Calculated properties

Calculations on HgZn4TeSe4 (Imm2) with r2SCAN meta-GGA yield an E_f of -0.7 eV atom⁻¹. Calculations on the (310) surface of hafnium zirconium oxide (HfZr4O) (C2/c) with r2SCAN meta-GGA yield a surface energy of 2.0 J/m2. Calculations on Ca4RhZr4Ge7O28 (P1) with r2SCAN meta-GGA (remark: the magnetic order is undecided) yield a net magnetization of 0.0 Bohr magnetons per atom. With DD-RSH-CAM with spin-orbit coupling, we obtain for ZnGaSbTe (R3m) a calculated VBM–CBM gap of 1.2 eV. With r2SCAN meta-GGA, we obtain for the neutral silver vacancy in silver tin selenide (Ag2SnSe3) (Cmc21) (Ag-rich conditions) a formation energy E_f of 0.7 eV. Calculations on a (112)-oriented LaNiGeH surface (P4/nmm) (non-spin-polarized) with r2SCAN meta-GGA yield a WF of 3.3 eV. With r2SCAN+U, we obtain for aluminum vanadium oxide (Al2VO4) (Imma) an E_f of -3.0 eV atom⁻¹. With r2SCAN+rVV10, we obtain for scandium tantalum boride (Sc2TaB6) (P6/mmm) a net magnetization of 0.0 Bohr magnetons per atom. Calculations on the (10-10) surface of Li-Pt compound Li2Pt (P6/mmm) (slab: large) with the study of adsorption in BEEF-vdW (on RPBE's structures) yield a BEEF-vdW uncertainty in the adsorption energy of CO of 0.30 eV. Calculations on a (110)-oriented MgCdGe2P4 surface (I-4) with r2SCAN meta-GGA yield an electron affinity (semilocal DFT) of 3.75 eV and an ionization potential (semilocal DFT) of 5.51 eV. Calculations on β-magnesium pyrophosphate (C2/m) with HSE06 hybrid DFT yield a calculated VBM–CBM gap of 7.6 eV. Calculations on iron gallium boride (Fe6Ga2B) (P4/mmm) with r2SCAN meta-GGA yield a largest local moment of 2.75 μ_B, a Js of 1.56 T, an absolute DOS spin polarization at EF of 41 % and a FM stabilisation energy against the most favourable competing order of 51 meV per magnetic atom. Calculations on potassium barium iron oxide (KBaFeO3) (Cmce) with r2SCAN+U yield a largest local moment of 3.65 μ_B, a Js of 0.00 T and a FM stabilisation energy against the most favourable competing order of -157 meV per magnetic atom. Calculations on Bi2TeS2 (R3m) with the study of doping limits (r2SCAN+rVV10, against HSE06's band edges) yield a CBM energy minus n-type Fermi-level pinning energy of -0.16 eV and a p-type dopability limit above the valence band edge of 0.22 eV. Calculations on a (101)-oriented nickel diantimonide surface (Pnnm) with the study of adsorption in HSE06+D4 (starting from r2SCAN's structures) yield a H adsorption energy (HSE06+D4) of 0.30 eV, a Cl adsorption energy (HSE06+D4) of -0.35 eV and a hydrogen adsorption energy minus chlorine adsorption energy using HSE06 with the D4 dispersion correction of 0.65 eV. With G0W0 from r2SCAN, we obtain for KMo2SbO8 (P-1) a calculated difference between the direct and fundamental G0W0 band gaps without excitonic effects of 0.04 eV. Calculations on Sc2AsSe (P63/mmc) with r2SCAN meta-GGA yield a net magnetization of 0.0 Bohr magnetons per atom. Calculations on Zr8C3N4 (C2/m) with GGA-PBEsol yield a modulus of elasticity in shear of 159 GPa and a Young modulus of 387 GPa. With r2SCAN meta-GGA, we obtain for the Mg-Ni-Cu compound Mg4NiCu (P6222) a mean E_vac for a set of vacancies of 1.30 eV. With r2SCAN meta-GGA, we obtain for the neutral oxygen vacancy in titanium tungsten oxide (Ti2WO6) (P21/c) (O-rich conditions) a formation energy E_f of 5.1 eV. With r2SCAN meta-GGA, we obtain for ZnAlSbTe (Pmn21) a modulus of elasticity in shear of 28 GPa and a Young modulus of 72 GPa. With a learned potential, on slabs that it relaxed and DFT didn't, we obtain for columbite manganese niobate an area-weighted surface energy of the Wulff shape (MLIP-relaxed slabs, no DFT relaxation) of 1.19 J/m2, a relative area of the predominant {hkl} family on the equilibrium crystal shape (ECS), from MLIP-optimized slabs without DFT reoptimization of 32 %, a flatness of the equilibrium crystal shape from slabs relaxed with a machine-learning potential rather than DFT of 1.09, a Wulff shape elongation (MLIP-relaxed slabs, no DFT relaxation) of 1.09 and a Wulff shape sphericity (MLIP-relaxed slabs, no DFT relaxation) of 0.95. Calculations on the (10-12) surface of Mn5Si3-type Zr5Si3 (P63/mcm) with GGA-PBEsol yield a WF of 3.8 eV. With r2SCAN meta-GGA, we obtain for a (001)-oriented rubidium molybdate surface (Pnma) (remark: perhaps lowered by a distortion) a surface energy of 0.3 J/m2.